First-principles data

Crystal; System; Theory; Remark; Principal ⁷⁵As hyperfine value (smallest in size) [MHz]; Principal ⁷⁵As hyperfine value (middle in size) [MHz]; Principal ⁷⁵As hyperfine value (largest in size) [MHz]
GaAs; vacancy–silicon complex (VGa–SiGa), charge 0, spin 1, about C1 symmetry, nucleus: As with 3 Ga at 2.45 to 2.46 Å, with the most spin; HSE06; "the ground state is unsure; the isotropic part lacks core polarization; in a test radical the isotropic part was over 25% off the all-electron value"; 52.0; 56.5; 326